Calculated properties

LAK on r2SCAN geometries gives a Zn atom (neighbours O at 1.92, 2.09 and 2.13 Å; H at 1.54 Å; nearest metal Zn at 3.04 Å; 1.54 Å from the defect) at an O vacancy with one H 3.6 Å away (charge -1; as H on metal; the missing O was bonded to 1 In, 2 Ga and 1 Zn; the metals nearest to the vacant site are Ga at 1.3 Å, In at 1.7 Å, Zn at 2.7 Å, Ga at 3.1 Å and Zn at 3.3 Å) in amorphous phase of In-Ga-Zn-O with 2:1:3 cation stoichiometry (remark: such values missed their lab check; a learned potential made the glass; metals trap two of the electrons, and in HSE06 such forms are almost never as stable as charge +1) a ⁶⁷Zn quadrupolar coupling constant C_Q of -38.5 MHz and an asymmetry parameter of the nuclear quadrupole interaction of 0.32.
LAK on r2SCAN geometries predicts that a Zn atom (bonded to 4 O at 1.91 to 2.02 Å) in a-Ga-Zn-O (cation ratio Ga:Zn = 1:5) (melt-quench model no. 6, without defects) (remark: such values missed their lab check; a learned potential made the glass) has a ⁶⁷Zn quadrupolar coupling constant C_Q of -13.5 MHz.
HSE06 on r2SCAN geometries gives a Zn atom (bonded to 4 O; 2.12 Å from the defect) at an O vacancy (charge 0; the missing O was bonded to 5 Zn; nearest metals Zn at 1.7 Å, Zn at 1.8 Å, Zn at 2.0 Å, Zn at 2.1 Å and Zn at 2.5 Å) in amorphous In-Zn oxide (In:Zn = 1:2) (remark: such values missed their lab check; a learned potential made the glass; it may ionize in a larger cell) a ⁶⁷Zn quadrupolar coupling constant C_Q of 21.8 MHz.
r2SCAN with semicore states predicts that a Zn atom (bonded to 4 O at 1.86 to 2.11 Å) in amorphous Ga-Zn oxide (Ga:Zn = 1:1) (defect-free, quenched sample 4) (remark: such values missed their lab check; a learned potential made the glass) has a ⁶⁷Zn quadrupolar coupling constant C_Q of -33.3 MHz.
HSE06 on r2SCAN geometries gives a Zn atom (bonded to 4 O; 3.86 Å from the defect) at an O vacancy holding one H (charge -1; as H on metal; the missing O was bonded to 1 In, 1 Ga and 2 Zn; nearest metals Ga at 1.7 Å, Zn at 1.9 Å, In at 2.1 Å, Zn at 2.2 Å and Zn at 3.4 Å) in a-InGaZnO₄ (cooling rate 270 K/ps) (remark: such values missed their lab check; a learned potential made the glass; metals trap two of the electrons, and in HSE06 such forms are almost never as stable as charge +1) a ⁶⁷Zn quadrupolar coupling constant C_Q of 26.0 MHz.
r2SCAN meta-GGA gives a Zn atom (bonded to 4 O; 2.87 Å from the defect) at interstitial H (charge -1; as a hydroxyl; nearest metals Zn at 2.3 Å, Zn at 2.5 Å, Zn at 2.5 Å, Zn at 2.6 Å and Zn at 2.9 Å) in amorphous phase of In-Ga-Zn-O with 1:1:4 cation stoichiometry (remark: such values missed their lab check; a learned potential made the glass; metals trap two of the electrons, and in HSE06 such forms are almost never as stable as charge +1; includes a lasting rearrangement of the glass) a ⁶⁷Zn quadrupolar coupling constant C_Q of 18.2 MHz and an asymmetry parameter of the nuclear quadrupole interaction of 0.33.
r2SCAN meta-GGA predicts that a Zn atom (bonded to 4 O; to 5 O without the defect; 2.31 Å from the defect) at an O vacancy holding one H (charge +1; as H on metal; the missing O was bonded to 1 Ga and 3 Zn; nearest metals Ga at 1.8 Å, Zn at 2.0 Å, Zn at 2.3 Å, Zn at 2.8 Å and Ga at 3.4 Å) in amorphous In-Ga-Zn oxide (In:Ga:Zn = 1:3:6) (remark: such values missed their lab check; a learned potential made the glass; the sign means little, as η is near 1) has a ⁶⁷Zn quadrupolar coupling constant C_Q of -39.7 MHz and an asymmetry parameter of the nuclear quadrupole interaction of 0.98.
LAK on r2SCAN geometries predicts that a Zn atom (bonded to 5 O; 3.86 Å from the defect) at interstitial H (charge +1; as a hydroxyl; nearest metals Zn at 2.2 Å, Zn at 2.4 Å, Zn at 2.6 Å, Zn at 2.7 Å and In at 2.8 Å) in a-In-Zn-O (cation ratio In:Zn = 1:5) (remark: such values missed their lab check; a learned potential made the glass) has a ⁶⁷Zn quadrupolar coupling constant C_Q of 19.3 MHz.
LAK on r2SCAN geometries predicts that a Zn atom (bonded to 5 O; 3.90 Å from the defect) at an O vacancy (charge +2; the missing O was bonded to 2 In and 2 Zn; nearest metals Zn at 1.8 Å, Zn at 2.0 Å, In at 2.4 Å, In at 2.4 Å and Ga at 3.1 Å) in amorphous phase of In-Ga-Zn-O with 5:1:3 cation stoichiometry (remark: such values missed their lab check; a learned potential made the glass; includes a lasting rearrangement of the glass) has a ⁶⁷Zn quadrupolar coupling constant C_Q of 18.6 MHz.
LAK on r2SCAN geometries predicts that a Zn atom (bonded to 4 O at 1.91 to 2.05 Å) in a-Ga-Zn-O (cation ratio Ga:Zn = 2:1) (melt-quench model no. 4, without defects) (remark: such values missed their lab check; a learned potential made the glass; the sign means little, as η is near 1) has a ⁶⁷Zn quadrupolar coupling constant C_Q of -16.2 MHz.
LAK on r2SCAN geometries predicts that a Zn atom (bonded to 4 O; 3.40 Å from the defect) at an O vacancy holding one H (charge -1; as H on metal; the missing O was bonded to 1 In and 3 Zn; nearest metals Zn at 1.5 Å, Zn at 1.9 Å, In at 2.2 Å, Zn at 2.7 Å and Zn at 2.9 Å) in a-In-Zn-O (cation ratio In:Zn = 1:3) (remark: such values missed their lab check; a learned potential made the glass; it may ionize in a larger cell; metals trap two of the electrons, and in HSE06 such forms are almost never as stable as charge +1) has a ⁶⁷Zn quadrupolar coupling constant C_Q of -15.9 MHz.
r2SCAN with semicore states predicts that a Zn atom (bonded to 4 O at 1.92 to 2.12 Å) in a-Ga-Zn-O (cation ratio Ga:Zn = 1:2) (melt-quench model no. 6, without defects) (remark: such values missed their lab check; a learned potential made the glass) has a ⁶⁷Zn quadrupolar coupling constant C_Q of 28.2 MHz.
LAK on r2SCAN geometries predicts that a Zn atom (bonded to 4 O; 2.52 Å from the defect) at an O vacancy holding two H (charge +2; as one H on metal and a hydroxyl; the missing O was bonded to 2 Ga and 2 Zn; nearest metals Zn at 1.5 Å, Ga at 1.9 Å, Zn at 2.2 Å, Ga at 2.3 Å and Ga at 3.3 Å) in amorphous phase of In-Ga-Zn-O with 1:3:2 cation stoichiometry (remark: such values missed their lab check; a learned potential made the glass) has a ⁶⁷Zn quadrupolar coupling constant C_Q of 15.3 MHz.
LAK on r2SCAN geometries predicts that a Zn atom (bonded to 5 O; to 4 O without the defect; 3.07 Å from the defect) at an O vacancy with one H 4.1 Å away (charge -1; as H on metal; the missing O was bonded to 3 In and 1 Ga; the metals nearest to the vacant site are In at 1.6 Å, In at 1.7 Å, In at 2.5 Å, In at 3.3 Å and In at 3.4 Å) in amorphous phase of In-Ga-Zn-O with 4:1:1 cation stoichiometry (remark: such values missed their lab check; a learned potential made the glass; it may ionize in a larger cell; metals trap two of the electrons, and in HSE06 such forms are almost never as stable as charge +1) has a ⁶⁷Zn quadrupolar coupling constant C_Q of -26.8 MHz.
HSE06 on r2SCAN geometries predicts that a Zn atom (bonded to 4 O; 3.07 Å from the defect) at an O vacancy (charge +2; the missing O was bonded to 2 In and 1 Zn; nearest metals Zn at 2.3 Å, In at 2.3 Å, In at 2.5 Å, Zn at 3.0 Å and Zn at 3.1 Å) in a-In-Zn-O (cation ratio In:Zn = 5:1) (remark: such values missed their lab check; a learned potential made the glass) has a ⁶⁷Zn quadrupolar coupling constant C_Q of -19.4 MHz.
r2SCAN meta-GGA gives a Zn atom (bonded to 4 O; 3.46 Å from the defect) at interstitial H (charge -1; as H on metal; nearest metals Ga at 1.6 Å, Ga at 2.9 Å, In at 3.0 Å, Zn at 3.5 Å and Ga at 3.5 Å) in amorphous phase of In-Ga-Zn-O with 3:2:1 cation stoichiometry (remark: such values missed their lab check; a learned potential made the glass; usually not the lowest form at this charge) a ⁶⁷Zn quadrupolar coupling constant C_Q of 33.0 MHz and an asymmetry parameter of the nuclear quadrupole interaction of 0.45.
LAK on r2SCAN geometries gives a Zn atom (bonded to 4 O at 1.93 to 2.06 Å) in amorphous phase of In-Ga-Zn-O with 1:1:2 cation stoichiometry (melt-quench model no. 7, without defects) (remark: such values missed their lab check; a learned potential made the glass) a ⁶⁷Zn quadrupolar coupling constant C_Q of 15.8 MHz.
LAK on r2SCAN geometries predicts that a Zn atom (neighbours O at 1.94, 1.96, 2.06 and 2.10 Å; nearest metal Zn at 2.93 Å; 3.77 Å from the defect) at interstitial H (charge +1; as a hydroxyl; nearest metals Zn at 2.4 Å, In at 2.5 Å, Zn at 2.5 Å, In at 2.9 Å and Zn at 3.1 Å) in a-In-Zn-O (cation ratio In:Zn = 2:1) (remark: such values missed their lab check; a learned potential made the glass) has a ⁶⁷Zn quadrupolar coupling constant C_Q of 34.0 MHz and an asymmetry parameter of the nuclear quadrupole interaction of 0.51.
LAK on r2SCAN geometries predicts that a Zn atom (bonded to 4 O; 2.35 Å from the defect) at interstitial H (charge -1; as H on metal; nearest metals Zn at 1.6 Å, In at 2.0 Å, Zn at 2.4 Å, Zn at 2.6 Å and Zn at 3.2 Å) in amorphous phase of In-Ga-Zn-O with 5:1:6 cation stoichiometry (remark: such values missed their lab check; a learned potential made the glass; usually not the lowest form at this charge; includes a lasting rearrangement of the glass) has a ⁶⁷Zn quadrupolar coupling constant C_Q of -19.2 MHz.